α-cristobalite SiO₂(101) surface with 4.9 single silanol groups per nm², gain peak (mostly the O-H stretch of hydrogen-bonded OH bonded to Si; the lower in wavenumber of 2 such) in the infrared difference spectrum (after less before, reacting groups only, field normal to the surface, 20 cm-1 line width) of the step O-SiMe3* + SiH2(NEt2)2 → O-SiH2(NEt2)* + SiMe3(NEt2) (earlier: SiMe3(NMe2) binds at O-H and loses NMe2 as HNMe2), 1.6 nm² surface cell by r²SCAN+rVV10 (remark: such values missed their lab check in r2SCAN+rVV10; the product may have lower forms) -> band position (harmonic approximation) 2960 cm⁻¹